Computed values

Formula; System; Method; Remark; Zn-F distance at the transition state (a bond that the reaction forms) [Å]; N-H distance at the transition state (a bond that the reaction forms) [Å]; O-H distance at the transition state (a bond that the reaction forms) [Å]; F-H distance at the transition state (a bond that the reaction breaks) [Å]; N-H distance at the transition state (a bond that the reaction breaks) [Å]; O-Zn distance at the transition state (a bond that the reaction breaks, shortest of 3) [Å]
hydroxylated wurtzite ZnO(0001), with 5.6 bridging OH per nm²; etch step *Zn + *OH + HF(g) + NH3(g) → *Zn-F + H2O(g) + NH3(g) (HF turning OH into H2O, with NH3 as the proton's relay), 1.08 nm² cell; r2SCAN+rVV10; "the polar slab has an unscreened field; the saddle covers only a later part of the step"; 1.94; 1.04; 1.24; 1.69; 1.25; 2.00